Calculations on K₂NaBiF₆ (P4/mmm) (under 6 GPa) with HSE06@PBE yield a calculated band gap of 4.3 eV.
With DFT-LDA, we obtain for Mo2SSe3 (P3m1) (+3% shear strain between [1-100] and [11-20]) a direction-averaged hole mass mh (harmonic mean) of 0.879 m_e, an elastic strain energy of 4.153 meV atom⁻¹ and a shearing stress (τ) of 2.341 GPa.
With DFT (PBEsol), we obtain for Ba₂YBiO₆ (Fm-3m) (same cell size and shape as Ba₂YNbO₆) a Hill shear modulus of 84.08 GPa, a VRH Young's modulus of 215.4 GPa, a C11 of 324.9 GPa, a C12 of 83.60 GPa, a C44 of 65.81 GPa and a Voigt-Reuss-Hill Poisson ratio ν_VRH of 0.281.
With EAM (force field), we obtain for Ni₃Al₄ (C2/m) (-1.2% equibiaxial strain in (100)) an elastic strain energy of 2.460 meV atom⁻¹ and an average in-plane normal stress (+ tensile, − compressive) of -2.415 GPa.
With r2SCAN+rVV10, we obtain for SnGeO₂ (P4/nmm) (+1.6% equibiaxial strain in (001), other strain components zero) (remark: doubtful) a direction-averaged hole mass mh (harmonic mean) of 0.801 m_e.
With DFT (PBEsol), we obtain for TiNbN₂ (Imma) an average volume per atom of 10 Å³ per atom.
Calculations on Li2MnGeO5 (P4/nmm) with DFT (r2SCAN) yield a maximum site-projected spin moment of 2.710 μ_B.
Calculations on Sn₃Si₃N₈ (P-6) with DFT (PBEsol) (remark: without LO-TO splitting) yield a highest optical phonon frequency at Γ of 948 cm⁻¹.